{"formula": "GaP (dopant: Zn, doping level: 1×10¹³/cm³, strain: +0.6%)", "xc": "VASP (r2SCAN)", "binding energy [meV]": 52.6, "rms radius [nm]": 2.16}
{"formula": "GaP containing 1×10¹⁵ beryllium atoms per cm³ and subjected to +0.45% strain", "xc": "VASP (r2SCAN)", "binding energy [meV]": 46.5, "rms radius [nm]": 2.43}
{"formula": "GaP with 1×10¹³ cm⁻³ Mg at +0.44% strain", "xc": "effective-mass theory with HSE06 parameters and dopant level", "binding energy [meV]": 45.2}
{"formula": "InP with 1.5×10¹³ cm⁻³ Ca at +0.6% strain", "xc": "VASP (PBEsol)", "binding energy [meV]": 25.7, "freeze-out temperature [K]": 34.4}
{"formula": "InP with 4×10¹³ cm⁻³ C at +0.6% strain", "xc": "VASP (PBEsol)", "binding energy [meV]": 32.4, "rms radius [nm]": 3.09}
{"formula": "Si with 1.2×10¹⁵ cm⁻³ As at +0.52% strain", "xc": "VASP (PBEsol)", "binding energy [meV]": 33.2, "rms radius [nm]": 3.37, "freeze-out temperature [K]": 62.3}
{"formula": "B-doped Si (1×10¹⁵ cm⁻³) at +0.5% strain", "xc": "VASP (PBEsol)", "binding energy [meV]": 33.9, "rms radius [nm]": 3.08, "freeze-out temperature [K]": 67.3}
{"formula": "GaAs with 1×10¹³ cm⁻³ Ge at +0.6% strain", "xc": "VASP (r2SCAN)", "binding energy [meV]": 24.7, "rms radius [nm]": 3.82}